Computed values

Q: What does DD-r2SCAN give for a pair made of substitutional Sn and substitutional N (Sn_Si–N_Si) in c-elemental silicon (net spin moment: 0 μB for charge +1, 1 μB for charge 0)?
A: The generalized coordinate change ΔQ, charge states +1/0 is 2.53 amu^½ Å and the largest atomic displacement between the +1 and 0 charge states is 0.34 Å.

Task: estimate the HSE06 result for a vacancy on the Al sublattice (V_Al) in θ-aluminium oxide (space group C2/m) (4-fold O-coordinated Al site, mean distance 1.77 Å, total magnetic moment 1 μB for q = -2 and 0 μB for q = -3) (remark: an unsure charge correction).
Answer: generalized coordinate change ΔQ, charge states -2/-3 1.56 amu^½ Å and largest atomic displacement between the -2 and -3 charge states 0.16 Å

Q: What does HISS give for Sc on Hf's site next to interstitial H in HfZrO4 (space group Pc) (net spin 1 μB at charge -1 and 0 μB at charge -2) (remark: one charge is never the lowest (negative U))?
A: The generalized coordinate change ΔQ, charge states -1/-2 is 5.65 amu^½ Å and the largest atomic displacement between the -1 and -2 charge states is 0.72 Å.

Task: estimate the r²SCAN result for a pair made of a vacancy on the N sublattice and Hf incorporated on the Al sublattice (V_N–Hf_Al) in wurtzite aluminium nitride (space group P6_3mc) (net spin moment: 2 μB for charge 0, 1 μB for charge -1).
Answer: generalized coordinate change ΔQ, charge states 0/-1 1.25 amu^½ Å and largest atomic displacement between the 0 and -1 charge states 0.10 Å

Q: What does HSE06 give for a pair made of Si incorporated on the Hf sublattice and Si incorporated on the Hf sublattice (Si_Hf–Si_Hf) in monoclinic hafnium dioxide (space group P2_1/c) (net spin moment: 0 μB for charge 0, 1 μB for charge -1) (remark: one charge is never the lowest (negative U))?
A: The generalized coordinate change ΔQ, charge states 0/-1 is 6.41 amu^½ Å and the largest atomic displacement between the 0 and -1 charge states is 0.78 Å.

Task: estimate the DD-r2SCAN result for a pair made of a vacancy on the Ga sublattice and Zn incorporated on the Ga sublattice (V_Ga–Zn_Ga) in wurtzite gallium(III) nitride (net spin moment: 3 μB for charge -1, 2 μB for charge -2) (remark: the spin is unsure; the pair isn't bound at some charges).
Answer: generalized coordinate change ΔQ, charge states -1/-2 1.75 amu^½ Å and largest atomic displacement between the -1 and -2 charge states 0.12 Å